DFT results

PET-OMat-S (machine-learned potential) predicts that Ag2Pb2Se3 (C2/m, No. 12) has a lowest optical phonon at the zone centre (negative if imaginary) of 23.51 cm⁻¹.